Calculated properties

CaCu₂Pt₃ (P6/mmm), neutral Ca self-interstitial, 36-site supercell / WC / mean density of states in a window of roughly ±0.4 eV centred on EF 0.536 states/eV per atom
SZr₂ (Cmcm) / PBEsol (remark: doubtful: the average over energy may be far from the value at the Fermi level itself, and can even change the other way) / mean density of states in a window of roughly ±0.4 eV centred on EF 0.599 states/eV per atom